First-principles data

| Crystal | Symmetry | Theory | Result |
|---|---|---|---|
| Cs2Mn(SeO4)2·6H2O Tutton's salt | - | r2SCAN+U | slope of E_g versus pressure -97.5 meV/GPa; calculated change in band gap per unit volumetric strain 2.24 eV; calculated slope of the minimum direct gap vs. ln(V/V_0) 2.09 eV; d(log moment)/d(log volume) 0.00; K 23.0 GPa |
| CaO3 | Aea2 | r2SCAN | slope of E_g versus pressure -3.9 meV/GPa; calculated change in band gap per unit volumetric strain 0.31 eV; calculated slope of the minimum direct gap vs. ln(V/V_0) 0.31 eV; K 79.2 GPa |
| Mg7Si2O8(OH)6 phase A | - | r2SCAN | slope of E_g versus pressure 89.2 meV/GPa; calculated change in band gap per unit volumetric strain -9.37 eV; calculated slope of the minimum direct gap vs. ln(V/V_0) -10.0 eV; K 105 GPa |
| Sr2La2CoW2O12 | R-3m | r2SCAN+U | slope of E_g versus pressure -16.7 meV/GPa; calculated change in band gap per unit volumetric strain 2.17 eV; calculated slope of the minimum direct gap vs. ln(V/V_0) 1.20 eV; d(log moment)/d(log volume) -0.03; K 130 GPa |